Simulation summary

Crystal & Functional & Remark & Result \\
\hline
NbC on BeTe(001) & r2SCAN with HSE06 band edges & this method failed a lab check: a barrier's change between two contacts on one III–V crystal; this method failed a lab check: a barrier's change between two nitrides or other such compounds on Si or Ge & electron barrier 1.32 eV; hole barrier 1.09 eV \\
Ti$_{2}$InN(0001)/LaTaO$_{4}$(001) interface & r2SCAN+rVV10 & this method failed a lab check: work of separation & work of separation 1.83 J/m² \\
KGa$_{3}$(110)/GeS(100) interface & r2SCAN+rVV10 & - & work of separation 0.545 J/m²; shortest distance across 2.68 Å; interface dipole -1.38 eV \\
TiS$_{3}$(001)/TmN(100) interface & r2SCAN+rVV10 & - & work of separation 0.714 J/m²; shortest distance across 3.04 Å; interface dipole 1.26 eV \\